Calculated properties

1. the aqueous cleavage of the Ge-H bond of GeH2(GeH3)-H (a cluster model of germanium) by water (helped by H3PO4), 3 further explicit waters, etchant at 1 mol/L, direct path with no adduct: LC-ωPBE-D3(BJ)/SMD//B3LYP-D4 (remark: this method missed its lab check; ωB97M-V's barriers for Ge and SiGe are far above those from measured etch rates) largest free energy barrier at 25 °C measured from the reactants or any preceding minimum 155.0 kJ/mol, base-10 logarithm of the per-bond Eyring rate in s⁻¹ at 25 °C and an etchant concentration of 1 mol L⁻¹ -14.4
2. aqueous cleavage of the Si-O bond of Si(CH<sub>3</sub>)(OH)<sub>2</sub>-OSi(OH)<sub>3</sub> (a cluster model of a low-k organosilicate) by HO<sub>2</sub>⁻ with its O-O bond intact, associative attack at 1 molar etchant, with 3 more water molecules included explicitly: ωB97M-V/SMD//B3LYP-D4 (remark: this method missed its lab check) largest free energy barrier at 25 °C measured from the reactants or any preceding minimum 69.9 kJ/mol, base-10 logarithm of the per-bond Eyring rate in s⁻¹ at 25 °C and an etchant concentration of 1 mol L⁻¹ 0.5, common logarithm of the per-bond second-order rate constant k<sub>2</sub> in L mol⁻¹ s⁻¹ (Eyring theory, 25 °C, infinite dilution) 4.0
3. the aqueous oxidation of the Ge-Si bond of Ge(OH)3-SiH3 (a cluster model of SiGe) by peracetic acid, 3 further explicit waters, etchant at 1 mol/L, an alternative to the lowest path found, multistep oxidation: ωB97M-V/C-PCM//B3LYP-D4 (remark: this method missed its lab check; ωB97M-V's barriers for Ge and SiGe are far above those from measured etch rates) largest free energy barrier at 25 °C measured from the reactants or any preceding minimum 73.3 kJ/mol
4. low-k OSG Si-O scission by HF<sub>2</sub>⁻(aq) with NH<sub>4</sub>⁺(aq) (cluster model Si(CH<sub>3</sub>)(OH)<sub>2</sub>-OSi(OH)<sub>3</sub>), 3 additional explicit water molecules, 1 M preassociated etchant, alternative associative pathway, not the lowest path found: LC-ωPBE-D3(BJ)/SMD//B3LYP-D4 (remark: this method missed its lab check) largest free energy barrier at 25 °C measured from the reactants or any preceding minimum 60.6 kJ/mol
5. the aqueous oxidation of the Si-Si bond of Si(SiH3)3-SiH3 (a cluster model of silicon) by ClO⁻, 3 further explicit waters, etchant at 1 mol/L, multistep oxidation: ωB97M-V/C-PCM//B3LYP-D4 (remark: this method missed its lab check; only the oxidant's O transfer was searched, and its Cl transfer may be much faster) largest free energy barrier at 25 °C measured from the reactants or any preceding minimum 52.0 kJ/mol, base-10 logarithm of the per-bond Eyring rate in s⁻¹ at 25 °C and an etchant concentration of 1 mol L⁻¹ 3.7
6. neutral Si–O bond hydrolysis in Si(OSiH<sub>3</sub>)<sub>2</sub>(OH)–OH (SiO<sub>2</sub> cluster model) in water, associative mechanism in pure water, 3 extra explicit H2O, alternative to the lowest-energy path found: ωB97M-V/C-PCM//B3LYP-D4 (remark: this method missed its lab check) largest free energy barrier at 25 °C measured from the reactants or any preceding minimum 95.8 kJ/mol
7. neutral In–N bond hydrolysis in In(OH)<sub>2</sub>(H<sub>2</sub>O)–NHIn(OH)<sub>2</sub>(H<sub>2</sub>O) (InN cluster model) in water, 3 extra explicit H2O, pure water, hydrolysis reaction: PBE0-D3(BJ)/SMD//B3LYP-D4 (remark: this method missed its lab check; the metal has fewer neighbors than in many solids, so may react far more easily than its film; the metal may hold too few waters; ωB97M-V's barriers on metals are below measured ones; forms with a further bridge, which can be much lower, were left out) largest free energy barrier at 25 °C measured from the reactants or any preceding minimum 51.2 kJ/mol, log10(k<sub>Eyring</sub>/s⁻¹) per bond at 25 °C in pure water 3.8
8. neutral In–As bond hydrolysis in In(OH)<sub>2</sub>(H<sub>2</sub>O)–AsH<sub>2</sub> (InAs cluster model) in water, hydrolysis, 1 extra explicit water, pure water: DLPNO-CCSD(T)/CBS//B3LYP-D4 plus ωB97M-V/SMD solvation (remark: this method missed its lab check; the metal has fewer neighbors than in many solids, so may react far more easily than its film; the metal may hold too few waters; ωB97M-V's barriers on metals are below measured ones) largest free energy barrier at 25 °C measured from the reactants or any preceding minimum 113.8 kJ/mol, log10(k<sub>Eyring</sub>/s⁻¹) per bond at 25 °C in pure water -7.2
9. aqueous V-O scission with F⁻ as the etching species (VO(OH)<sub>2</sub>-OVO(OH)<sub>2</sub> cluster for V<sub>2</sub>O<sub>5</sub>), microsolvated by 3 additional H2O, etchant at 1 M, associative route (new group binds the metal first), not the lowest identified: r²SCAN-D4/SMD//B3LYP-D4 (remark: this method missed its lab check; a structure keeps a stray imaginary mode; the metal has fewer neighbors than in many solids, so may react far more easily than its film; the metal may hold too few waters; ωB97M-V's barriers on metals are below measured ones; forms with a further bridge, which can be much lower, were left out) largest free energy barrier at 25 °C measured from the reactants or any preceding minimum 46.9 kJ/mol
10. aqueous-phase scission of the germanium–silicon bond in GeH<sub>2</sub>(SiH<sub>3</sub>)-SiH<sub>3</sub> (a molecular model for SiGe) by the OH⁻ ion, with 6 extra water molecules treated explicitly, 1 mol L⁻¹ etchant, direct pathway involving no adduct: ωB97M-V/SMD//B3LYP-D4 (remark: this method missed its lab check; ωB97M-V's barriers for Ge and SiGe are far above those from measured etch rates) largest free energy barrier at 25 °C measured from the reactants or any preceding minimum 121.0 kJ/mol, base-10 logarithm of the per-bond Eyring rate in s⁻¹ at 25 °C and an etchant concentration of 1 mol L⁻¹ -8.4, common logarithm of the per-bond second-order rate constant k<sub>2</sub> in L mol⁻¹ s⁻¹ (Eyring theory, 25 °C, infinite dilution) -8.4
11. aqueous cleavage of the Si-H bond of SiH2(CH3)-H (a cluster model of hydrogen-rich SiC or SiCO) by F⁻, microsolvated by 3 extra waters, 1 mol/L etchant, associative route, not the most favorable path found: LC-ωPBE-D3(BJ)/SMD//B3LYP-D4 (remark: this method missed its lab check; rough, as a constrained structure stands in for a saddle) largest free energy barrier at 25 °C measured from the reactants or any preceding minimum 121.5 kJ/mol
12. Si-C scission of SiF<sub>3</sub>-C<sub>6</sub>H<sub>5</sub> by HF<sub>2</sub>⁻ in water, modelling a low-k film before or after plasma exposure, associative attack at 1 molar etchant, with 3 more water molecules included explicitly: PBE0-D3(BJ)/SMD//B3LYP-D4 (remark: this method missed its lab check) largest free energy barrier at 25 °C measured from the reactants or any preceding minimum 88.1 kJ/mol, base-10 logarithm of the per-bond Eyring rate in s⁻¹ at 25 °C and an etchant concentration of 1 mol L⁻¹ -2.6
13. cleavage of the Si-H bond of Si(OSiH<sub>3</sub>)(SiH<sub>3</sub>)<sub>2</sub>-H by H2O with NH<sub>3</sub> assistance in water (model of the native oxide of Si), associative attack at 1 molar etchant, with 3 more water molecules included explicitly: PBE0-D3(BJ)/SMD//B3LYP-D4 (remark: this method missed its lab check) largest free energy barrier at 25 °C measured from the reactants or any preceding minimum 56.6 kJ/mol, base-10 logarithm of the per-bond Eyring rate in s⁻¹ at 25 °C and an etchant concentration of 1 mol L⁻¹ 2.9
14. the aqueous cleavage of the Si-O bond of SiH2(OSiH3)-OSiH3 (a cluster model of hydrogen silsesquioxane) by F⁻, 3 further explicit waters, etchant at 1 mol/L, associative path: ωB97M-V/C-PCM//B3LYP-D4 (remark: this method missed its lab check; rough, as its top isn't a saddle) largest free energy barrier at 25 °C measured from the reactants or any preceding minimum 67.5 kJ/mol, base-10 logarithm of the per-bond Eyring rate in s⁻¹ at 25 °C and an etchant concentration of 1 mol L⁻¹ 1.0
15. rupture of the Si–N linkage upon H<sub>2</sub>PO<sub>4</sub>⁻ attack on Si(NHSiH<sub>3</sub>)(OH)<sub>2</sub>–NHSiH<sub>3</sub> (a molecular model of silicon nitride) in aqueous media, microsolvated by 3 extra waters, 1 mol/L etchant, associative route, not the most favorable path found: PBE0-D3(BJ)/SMD//B3LYP-D4 (remark: this method missed its lab check; ωB97M-V's Si-N barriers are far below those from measured etch rates) largest free energy barrier at 25 °C measured from the reactants or any preceding minimum 56.6 kJ/mol
16. the aqueous cleavage of the Si-O bond of SiH2(GeH3)-OH (a cluster model of SiGe) by acid hydrolysis with H3O⁺, 3 further explicit waters, etchant at 1 mol/L, associative path: LC-ωPBE-D3(BJ)/SMD//B3LYP-D4 (remark: this method missed its lab check; probably too high, as the hydronium must stay beside the bond) largest free energy barrier at 25 °C measured from the reactants or any preceding minimum 50.1 kJ/mol, base-10 logarithm of the per-bond Eyring rate in s⁻¹ at 25 °C and an etchant concentration of 1 mol L⁻¹ 4.0
17. the aqueous cleavage of the Ge-Ge bond of Ge(GeH3)(OH)2-GeH3 (a cluster model of germanium) by HF, 1 further explicit water, etchant at 1 mol/L, an alternative to the lowest path found, direct path with no adduct: ωB97M-V/SMD//B3LYP-D4 (remark: this method missed its lab check; ωB97M-V's barriers for Ge and SiGe are far above those from measured etch rates) largest free energy barrier at 25 °C measured from the reactants or any preceding minimum 194.6 kJ/mol
18. aqueous-phase scission of the silicon–oxygen bond in SiF<sub>3</sub>-OSi(OH)<sub>3</sub> (a molecular model for SiO<sub>2</sub>) by the HF<sub>2</sub>⁻ ion, no further explicit waters, etchant at 1 mol/L, associative path: PBE0-D3(BJ)/SMD//B3LYP-D4 (remark: this method missed its lab check; with so few waters the barrier may be far off) largest free energy barrier at 25 °C measured from the reactants or any preceding minimum 60.5 kJ/mol, base-10 logarithm of the per-bond Eyring rate in s⁻¹ at 25 °C and an etchant concentration of 1 mol L⁻¹ 2.2
19. Si(SiH<sub>3</sub>)<sub>2</sub>(OH)-H cluster (silicon model) with its Si-H bond oxidized by peracetic acid and HF in aqueous solution, alternative pathway (not the lowest found), one-step oxidation, +3 explicit H2O, 1 M etchant preassociated: ωB97M-V/C-PCM//B3LYP-D4 (remark: this method missed its lab check; probably too high, as this functional overestimates saddles with a long O-O bond) largest free energy barrier at 25 °C measured from the reactants or any preceding minimum 139.1 kJ/mol
20. aqueous-phase scission of the silicon–germanium bond in SiH<sub>2</sub>(GeH<sub>3</sub>)-GeH<sub>3</sub> (a molecular model for SiGe) by the OH⁻ ion, no further explicit waters, etchant at 1 mol/L, an alternative to the lowest path found, direct path with no adduct: ωB97M-V/C-PCM//B3LYP-D4 (remark: this method missed its lab check; with so few waters the barrier may be far off; ωB97M-V's barriers for Ge and SiGe are far above those from measured etch rates) largest free energy barrier at 25 °C measured from the reactants or any preceding minimum 28.0 kJ/mol
21. the aqueous cleavage of the Si-Ge bond of SiH2(GeH3)-GeH3 (a cluster model of SiGe) by HF2⁻, 6 further explicit waters, etchant at 1 mol/L, associative path: PBE0-D3(BJ)/SMD//B3LYP-D4 (remark: this method missed its lab check; rough, as its top isn't a saddle; ωB97M-V's barriers for Ge and SiGe are far above those from measured etch rates) largest free energy barrier at 25 °C measured from the reactants or any preceding minimum 93.5 kJ/mol, base-10 logarithm of the per-bond Eyring rate in s⁻¹ at 25 °C and an etchant concentration of 1 mol L⁻¹ -3.6
22. the aqueous oxidation of the Si-Si bond of SiH2(SiH3)-SiH3 (a cluster model of silicon) by HO2⁻, no further explicit waters, etchant at 1 mol/L, multistep oxidation: PBE0-D3(BJ)/SMD//B3LYP-D4 (remark: this method missed its lab check; with so few waters the barrier may be far off) largest free energy barrier at 25 °C measured from the reactants or any preceding minimum 33.6 kJ/mol, base-10 logarithm of the per-bond Eyring rate in s⁻¹ at 25 °C and an etchant concentration of 1 mol L⁻¹ 6.9
23. aqueous cleavage of the Si-Sb bond of SiH2(OH)-SbH2 (a cluster model of antimony-doped silicon) by water (helped by NH3), associative attack at 1 molar etchant, with 3 more water molecules included explicitly: ωB97M-V/C-PCM//B3LYP-D4 (remark: this method missed its lab check) largest free energy barrier at 25 °C measured from the reactants or any preceding minimum 49.6 kJ/mol, base-10 logarithm of the per-bond Eyring rate in s⁻¹ at 25 °C and an etchant concentration of 1 mol L⁻¹ 4.1
24. the aqueous cleavage of the Si-O bond of Si(OSiH3)2(OH)-OH (a cluster model of SiO2) by OH⁻, 3 further explicit waters, etchant at 1 mol/L, associative path: PBE0-D3(BJ)/SMD//B3LYP-D4 (remark: this method missed its lab check) largest free energy barrier at 25 °C measured from the reactants or any preceding minimum 64.4 kJ/mol, base-10 logarithm of the per-bond Eyring rate in s⁻¹ at 25 °C and an etchant concentration of 1 mol L⁻¹ 1.5